Simulation summary

bare (0001)-oriented ruthenium surface, ordered monolayer of the phosphonic acid C10H6F17O3P (R-PO(OH)2 → RPO3* + H2, R = 1H,1H,2H,2H-perfluorodecyl) by rev-vdW-DF2 (remark: not checked against measurements; a small difference, which magnifies errors) -> reaction energy ΔE_r per molecule inserted into the monolayer (from 2.27 to 2.65 molecules/nm², negative if downhill) -3.9 eV, reaction energy ΔE_r per molecule inserted into the monolayer (from 2.65 to 3.17 molecules/nm², negative if downhill) -2.9 eV